DFT results

When molybdenum diphosphide (MoP₂) [C2/m] (using the NbP₂ cell parameters) is calculated with r2SCAN, the mean nearest-neighbour (NN) spacing is 2.463 Å and the average nearest-neighbor distance at the 8-coordinate Mo site is 2.593 Å.